SrInSe2 (P1)
functional: r2SCAN+rVV10
ΔHf: -1.41 eV/atom

Li₂PdPb₂ (Fddd, orthorhombic)
functional: r2SCAN meta-GGA
DOS at the Fermi level (SOC included): 0.37 per eV per atom